CaCoPt4AuSn [Pmmn] by DFT-r2SCAN → bulk modulus 128 GPa